First-principles data

| formula | symmetry | system | lab value | theory | remark | result |
|---|---|---|---|---|---|---|
| BiSb3Ta4Se16 | - | two-dimensional structure | - | DFT (PBEsol) | - | energy of mixing from SbTaSe4 and BiTaSe4 as such sheets 0.522 meV/atom |
| 3R-CaSi2 (11-20) | - | slab thickness = 9.5 Å | - | DFT (PBEsol) | - | density of states within about 0.2 eV of the Fermi level 0.492 states/eV per atom |
| PtPdSi2 (010) | Pmc21 | slab thickness = 12.2 Å | - | vdW-DF | - | work function 4.64 eV |
| CuSn4AuBi4 (100) | C2 | slab thickness = 6.6 Å | - | PBE+D3(BJ) | - | work function 3.84 eV |
| TiSSe | P3m1 | - | - | optB88-vdW | - | density of states within about 0.2 eV of the Fermi level 0.259 states/eV per atom |
| Ta2Nb2Se3STe4 | - | two-dimensional structure | - | PET-OMAD-S (machine-learned potential) | - | energy of formation -0.65 eV/atom |
| hexagonal CdTe (11-20) | - | slab thickness = 9.3 Å | - | PBE+D3(BJ) | doubtful: it includes the strain energy of another functional's geometry | surface energy 0.32 J/m2 |
| W2GeSi3 | Amm2 | - | - | DFT (PBEsol) | - | energy of formation -0.32 eV/atom |
| FeMnSSe (11-20) | R3m | slab thickness = 3.5 Å | - | WC | doubtful | work function 4.67 eV |
| orthorhombic BaI2 (001) | - | slab thickness = 10.6 Å | - | DFT (PBEsol) | - | surface energy 0.18 J/m2 |
| rock-salt SnSe (110) | - | slab thickness = 10.5 Å | SnSe (Pnma): work function = 3.9 eV | DFT-LDA | doubtful | work function 4.30 eV |
| Y2AlGaO6 | R-3 | - | - | SevenNet-0 (machine-learned potential) | doubtful: the cell and its end members may not have kept one structure | energy of mixing from YAlO3 and YGaO3 in the R-3c structure 1.983 meV/atom |